Computed values

Crystal	System	Functional	Remark	Result
amorphous In-Ga-Zn oxide (In:Ga:Zn = 1:3:2)	O atom (bonded to 1 In, 1 Ga and 1 Zn; to 1 In, 2 Ga and 1 Zn without the defect; 2.73 Å from the defect) at an O vacancy with one H 2.6 Å away (charge -1; as H on metal; the missing O was bonded to 1 Ga and 3 Zn; the metals nearest to the vacant site are Ga at 1.5 Å, Zn at 1.7 Å, Zn at 1.8 Å, Zn at 3.0 Å and Ga at 3.3 Å)	LAK on r2SCAN geometries	such values missed their lab check; a learned potential made the glass; metals trap two of the electrons, and in HSE06 such forms are almost never as stable as charge +1; the sign means little, as η is near 1	¹⁷O quadrupole coupling constant (C_Q) 1.31 MHz
reaction Si2H6* + F* → SiH3SiH2* + HF* on Si-terminated PtSi(011) (axes b < a < c) precovered with 5.1 F per nm²	1.58 nm² cell	RPBE//rev-vdW-DF2	it may split as it lands; the surface itself rearranges; only an estimate, as no saddle converged	activation barrier with respect to the separately adsorbed reactants 2.17 eV
amorphous In-Zn mixed oxide with a molar In-to-Zn ratio of 1:1	O atom (bonded to 1 In and 3 Zn; 2.93 Å from the defect) at an O vacancy holding one H (charge +1; as H on metal; the missing O was bonded to 1 In and 2 Zn; nearest metals Zn at 1.8 Å, Zn at 1.9 Å, In at 2.4 Å, In at 3.4 Å and Zn at 3.5 Å)	DFT (r2SCAN)	not checked against measurements; a learned potential made the glass; without the cell's charged background, about 0.2 eV higher per unit of positive charge; with the core hole its sign may differ	O 1s XPS binding energy shift (initial-state approximation) referenced to the mean of all O sites in the defect-free film -0.18 eV; initial-state contribution to the O 1s binding energy shift, referenced to the same atom with no defect present 0.14 eV
hydroxylated monoclinic HfO2(001) surface bearing 7.6 bridging OH per nm²	reaction O-H* + O-Mg(C5H5)* → (O)2Mg* + CpH (later ligand exchange; following O-H* + MgCp2 → O-Mg(C5H5)* + CpH; the grafted Mg is bonded to two O and one OH of the surface), 1.06 nm² cell	r2SCAN+rVV10	-	position of the slab's highest filled level on the vacuum scale prior to the reaction step -5.82 eV; slab LUMO energy relative to vacuum before the reaction step -2.57 eV; outward dipole moment of the cell at the transition state relative to the unreacted surface 0.52 e Å; Hirshfeld charge on the reacting O atom in the transition state -0.42 e